Compound	Symmetry	Case	Method	Calculated band gap [eV]	experimental value
Mg₂B	#164	-	OFR2	0.00	-
CdMg2Cu2	I4/mmm	-	optB88-vdW	0.00	-
Ir₇Ag	#123	-1.5% equibiaxial strain in (110)	HSE12s+SOC	0.00	-
gallium selenide	#8	-	MS-B86bl	0.82	GaSe (phase not stated): band gap = 2.13 eV (0 K)
IrCsS₂	#194	-	DD-r²SCANH	2.16	-
Sn₂SiS₂Se₄	#156	at a pressure of 3 GPa	HSE06+D3	0.87	-
Ni₄PdCo	#156	+2.4% uniaxial deformation along [11-20]	WC	0.00	-
indium tantalate	#88	constrained to the BiTaO₄ lattice	HSE06 hybrid DFT	3.79	-